Simulation summary

formula	space group	case	expt.	theory	remark	result
LiMgAl4V6O16	C2221	neutral O vacancy	-	r²SCAN	-	net magnetic moment of the vacancy supercell relative to the pristine supercell 0.00 μB
Bi12Ga11BO48	Cmmm	-	-	HSE06	-	density ρ 8.14 g cm⁻³; formation energy ΔE_cp relative to the most competing phases 203 meV atom⁻¹
LiScTe2	R-3m	-	-	r²SCAN	-	E_f -1.38 eV/atom
HgF2·H2O	P4/nmm	-	-	r2SCAN+rVV10	-	average volume per atom 10.0 Å^3/atom
ZrTa2S7	P2_1/m	-	-	r2SCAN+rVV10	-	shear modulus G 25 GPa; Young's modulus 63 GPa
Cs6Pb5InBr18 (10-2) surface	P1	-	-	r2SCAN+rVV10	perhaps lowered by a distortion	surface energy γ 0.27 J m⁻²
CsCu5AuP2	P4/mmm	-	-	r²SCAN	-	K_0 35 GPa
Ta4B2C3	P-6m2	-	-	r²SCAN	-	E_f -0.64 eV/atom
LiMg2Pd	Fm-3m	-	-	r²SCAN	-	average volume per atom 16.8 Å^3/atom
ThCoAlH2	P63/mmc	(10-12) surface	-	RPBE	-	RPBE E_ads(N2, molecular) -0.47 eV
GaAlS3	P31c	-	-	r2SCAN+rVV10	-	average volume per atom 20.2 Å^3/atom
Pb4O3Br2	Ccce	(111) surface, against: water	-	HSE06, as a correction to r2SCAN+rVV10	about 0.4 eV less on a face of like energy	ionization energy I from DFT-HSE06 5.51 eV; HSE06 electron affinity 3.28 eV
Re7CN2	P-6m2	-	-	PBEsol	-	density ρ 19.16 g cm⁻³; formation energy ΔE_cp relative to the most competing phases 1 meV atom⁻¹; DOS(E_F) 0.31 per eV per atom
NbPtAl	F-43m	compare: mixture	-	PBEsol	-	E_g (PBEsol) 0.10 eV
NiZn3	P63/mmc	(21-30) surface, no spin	-	r²SCAN	-	surface energy γ 1.22 J m⁻²
Sc5Pt9Si7 (21-31) surface	P-6	-	-	r²SCAN	-	surface energy γ 1.64 J m⁻²
OsSi2	Cmce	-	density = 9.66 g/cm³ (orthorhombic)	r²SCAN	-	density ρ 9.66 g cm⁻³; formation energy ΔE_cp relative to the most competing phases -105 meV atom⁻¹; E_coh per atom 6.30 eV/atom
La2Tm3Ru2	P-1	-	-	PBEsol	-	E_f -0.30 eV/atom
Cs4Zn5W6O25	R3	-	-	r²SCAN	-	stabilization energy due to electron self-trapping 0.66 eV; electron polaron level depth (E_CBM − ε_pol) 2.00 eV; self-trapping energy of a metal- or metalloid-centered electron polaron 0.66 eV
TaMo2Te5I	Pmmn	-	-	r2SCAN+rVV10	-	K_0 39 GPa
Ti12Ta8PdPt2Au9C16	P-3m1	-	-	r²SCAN	-	shear modulus G 100 GPa; Young's modulus 260 GPa
Ti47VGe47B	Pm	-	-	r²SCAN	-	density ρ 6.27 g cm⁻³; formation energy ΔE_cp relative to the most competing phases 57 meV atom⁻¹; E_coh per atom 4.92 eV/atom; DOS(E_F) 0.24 per eV per atom
ordered Hf0.8Zr0.2C	I4/m	-	-	r²SCAN	-	shear modulus G 189 GPa; Young's modulus 451 GPa
SrO2 (001) surface	I4/mmm	-	-	r2SCAN+rVV10	-	ionization potential (IP) 5.11 eV